compound & space group & method & remark & mixing enthalpy with respect to Cm KBiSSe and Cm KSbSSe [meV/atom] \\
\hline
K4Bi3SbS4Se4 & Cm & PBEsol & - & 2.281 \\
K4BiSb3S4Se4 & Cm & r2SCAN0 & doubtful: it includes the strain energy of another functional's geometry & 7.429 \\